Relaxed structures from a DFT study of these cases:
- the reaction Mn* + Cl* + HBr(g) → MnBr* + HCl(g) at a top Mn atom (originally bonded to 5 Cl) on MnCl2(10-14)
- the reaction MnBr* + Cl* → Mn vacancy + MnClBr(g) at a top Mn atom (originally bonded to 5 Cl) on MnCl2(10-14)
- the reaction Mn* + 2 Cl* → Mn vacancy + MnCl2(g) at a top Mn atom (originally bonded to 5 Cl) on MnCl2(10-14)
- the reaction Mn* + 2 Cl* + HBr(g) → Mn vacancy + MnClBr(g) + HCl(g) at a top Mn atom (originally bonded to 5 Cl) on MnCl2(10-14)
- the etch reaction MnCl2(s) + HBr(g) → MnClBr(g) + HCl(g) of bulk MnCl2 (R-3m)
- a top Mn atom (originally bonded to 5 Cl) carrying 1 Br (the surface has 1 Cl fewer) on MnCl2(10-14)

They can include metastable forms and reference structures, such as a clean host or a free molecule. Learned potentials proposed many of the starting structures, and made any amorphous part.

A slab (1 Br, 47 Cl and 24 Mn atoms, net moment 120 μB), relaxed in r2SCAN+rVV10 with the first 18 atoms held:
72
Lattice="13.1473 0 0 5.2802 12.0403 0 0 0 27.5" pbc="T T F"
Cl 13.055 0.14 6
Cl 2.979 2.147 6
Cl 6.051 4.154 6
Cl 9.121 6.161 6
Cl 12.193 8.168 6
Cl 15.264 10.174 6
Cl 8.175 0.903 6.336
Cl 11.246 2.909 6.336
Cl 14.317 4.916 6.336
Cl 4.241 6.923 6.336
Cl 7.312 8.93 6.336
Cl 10.383 10.937 6.336
Mn 10.707 0.38 6.488
Mn 13.779 2.386 6.488
Mn 3.703 4.393 6.488
Mn 6.774 6.4 6.488
Mn 9.845 8.407 6.488
Mn 12.916 10.414 6.488
Mn 8.021 1.137 8.832
Mn 11.094 3.141 8.834
Mn 14.165 5.149 8.833
Mn 4.089 7.157 8.835
Mn 7.157 9.167 8.833
Mn 10.229 11.173 8.834
Cl 10.527 0.657 8.925
Cl 5.545 1.575 8.892
Cl 13.599 2.663 8.926
Cl 8.618 3.579 8.887
Cl 3.521 4.671 8.925
Cl 11.688 5.585 8.885
Cl 6.592 6.68 8.924
Cl 14.759 7.593 8.887
Cl 9.66 8.688 8.925
Cl 4.681 9.603 8.892
Cl 12.733 10.693 8.925
Cl 7.751 11.612 8.894
Cl 13.049 0.135 11.395
Cl 7.966 1.226 11.398
Cl 2.986 2.148 11.395
Cl 11.035 3.235 11.4
Mn 8.56 3.671 11.45
Cl 6.059 4.146 11.375
Cl 14.101 5.241 11.399
Mn 11.625 5.678 11.448
Cl 9.124 6.157 11.366
Cl 4.028 7.244 11.399
Cl 12.193 8.162 11.367
Cl 7.099 9.257 11.398
Cl 15.267 10.165 11.374
Cl 10.168 11.262 11.399
Mn 5.489 1.661 11.458
Mn 14.698 7.683 11.451
Mn 4.623 9.687 11.456
Mn 7.688 11.705 11.459
Mn 12.872 0.36 13.842
Mn 2.849 2.403 13.841
Mn 5.906 4.417 13.818
Mn 8.95 6.436 13.804
Mn 12.009 8.434 13.806
Mn 15.08 10.412 13.816
Cl 5.361 1.877 13.961
Cl 8.423 3.896 13.951
Cl 11.472 5.913 13.95
Cl 14.544 7.896 13.952
Cl 4.476 9.888 13.96
Cl 7.55 11.916 13.954
Cl 10.516 0.609 14.313
Cl 3.569 4.66 14.312
Cl 6.612 6.67 14.308
Cl 9.664 8.683 14.295
Cl 12.734 10.67 14.308
Br 13.552 2.732 14.487

A slab (1 Br, 47 Cl and 24 Mn atoms, net moment 120 μB), relaxed in r2SCAN+rVV10 with the first 18 atoms held:
72
Lattice="13.1473 0 0 5.2802 12.0403 0 0 0 27.5" pbc="T T F"
Cl 13.055 0.14 6
Cl 2.979 2.147 6
Cl 6.051 4.154 6
Cl 9.121 6.161 6
Cl 12.193 8.168 6
Cl 15.264 10.174 6
Cl 8.175 0.903 6.336
Cl 11.246 2.909 6.336
Cl 14.317 4.916 6.336
Cl 4.241 6.923 6.336
Cl 7.312 8.93 6.336
Cl 10.383 10.937 6.336
Mn 10.707 0.38 6.488
Mn 13.779 2.386 6.488
Mn 3.703 4.393 6.488
Mn 6.774 6.4 6.488
Mn 9.845 8.407 6.488
Mn 12.916 10.414 6.488
Mn 8.021 1.138 8.833
Mn 11.095 3.14 8.833
Mn 14.165 5.149 8.832
Mn 4.088 7.157 8.834
Mn 7.158 9.163 8.834
Mn 10.232 11.171 8.836
Cl 10.526 0.657 8.925
Cl 5.544 1.574 8.894
Cl 13.599 2.662 8.925
Cl 8.617 3.58 8.886
Cl 3.522 4.67 8.925
Cl 11.689 5.585 8.886
Cl 6.592 6.678 8.924
Cl 14.759 7.594 8.884
Cl 9.662 8.687 8.925
Cl 4.683 9.602 8.894
Cl 12.735 10.693 8.925
Cl 7.756 11.606 8.9
Cl 13.066 0.132 11.393
Cl 7.965 1.231 11.4
Cl 2.983 2.13 11.392
Cl 11.033 3.232 11.396
Cl 6.055 4.154 11.368
Cl 14.106 5.243 11.396
Cl 9.127 6.16 11.371
Cl 4.024 7.247 11.4
Mn 14.694 7.689 11.449
Cl 12.19 8.161 11.371
Cl 7.098 9.248 11.402
Cl 15.261 10.172 11.368
Cl 10.176 11.26 11.402
Mn 5.49 1.666 11.464
Mn 8.557 3.677 11.45
Mn 11.63 5.675 11.45
Mn 4.619 9.689 11.463
Mn 7.699 11.689 11.466
Mn 12.849 0.422 13.829
Mn 2.804 2.447 13.828
Mn 5.884 4.429 13.809
Mn 8.958 6.416 13.813
Mn 12.024 8.419 13.815
Mn 15.076 10.437 13.809
Cl 11.489 5.89 13.947
Cl 14.546 7.902 13.949
Cl 5.361 1.918 13.956
Cl 8.419 3.898 13.95
Cl 4.439 9.908 13.956
Br 7.602 11.839 14.138
Cl 13.583 2.684 14.233
Cl 10.511 0.646 14.325
Cl 3.537 4.678 14.322
Cl 6.61 6.671 14.303
Cl 9.685 8.651 14.336
Cl 12.733 10.672 14.305

A slab (1 Br, 47 Cl and 24 Mn atoms, net moment 120 μB), relaxed in r2SCAN+rVV10 with the first 18 atoms held:
72
Lattice="13.1473 0 0 5.2802 12.0403 0 0 0 27.5" pbc="T T F"
Cl 13.055 0.14 6
Cl 2.979 2.147 6
Cl 6.051 4.154 6
Cl 9.121 6.161 6
Cl 12.193 8.168 6
Cl 15.264 10.174 6
Cl 8.175 0.903 6.336
Cl 11.246 2.909 6.336
Cl 14.317 4.916 6.336
Cl 4.241 6.923 6.336
Cl 7.312 8.93 6.336
Cl 10.383 10.937 6.336
Mn 10.707 0.38 6.488
Mn 13.779 2.386 6.488
Mn 3.703 4.393 6.488
Mn 6.774 6.4 6.488
Mn 9.845 8.407 6.488
Mn 12.916 10.414 6.488
Mn 8.014 1.14 8.832
Mn 11.087 3.153 8.831
Mn 14.163 5.159 8.832
Mn 4.094 7.144 8.84
Mn 7.16 9.159 8.838
Mn 10.241 11.159 8.839
Cl 10.513 0.663 8.919
Cl 5.543 1.566 8.905
Cl 13.598 2.679 8.919
Cl 8.61 3.584 8.892
Cl 3.521 4.664 8.926
Cl 11.686 5.595 8.888
Cl 6.597 6.67 8.925
Cl 14.766 7.593 8.907
Cl 9.666 8.677 8.926
Cl 4.684 9.581 8.908
Cl 12.742 10.688 8.926
Cl 7.771 11.597 8.91
Br 12.998 0.222 11.367
Cl 7.975 1.224 11.404
Cl 3.003 2.127 11.416
Cl 11.027 3.246 11.398
Cl 6.055 4.139 11.392
Cl 14.099 5.227 11.404
Cl 9.119 6.159 11.385
Cl 4.035 7.213 11.413
Cl 12.205 8.157 11.391
Cl 7.111 9.234 11.411
Cl 15.271 10.143 11.418
Cl 10.199 11.243 11.412
Mn 5.499 1.651 11.476
Mn 8.555 3.674 11.459
Mn 11.622 5.684 11.454
Mn 14.708 7.664 11.479
Mn 4.631 9.643 11.489
Mn 7.733 11.669 11.493
Mn 5.895 4.393 13.837
Mn 8.96 6.405 13.828
Mn 12.033 8.407 13.837
Mn 12.922 0.342 13.95
Mn 2.835 2.368 13.861
Mn 15.115 10.392 13.863
Cl 5.371 1.864 13.98
Cl 8.427 3.876 13.962
Cl 11.49 5.88 13.959
Cl 14.561 7.869 13.981
Cl 4.504 9.852 13.991
Cl 7.595 11.872 13.995
Cl 3.548 4.623 14.335
Cl 6.617 6.639 14.334
Cl 9.685 8.647 14.331
Cl 12.763 10.647 14.336
Cl 10.574 0.568 14.458
Cl 13.656 2.586 14.454

A molecule (1 Br, 1 Cl and 1 Mn atoms, net moment 5 μB), relaxed in r2SCAN+rVV10:
3
pbc="F F F"
Mn 0.002 0.038 0.026
Cl 0.1 1.829 1.238
Br -0.101 -1.868 -1.265
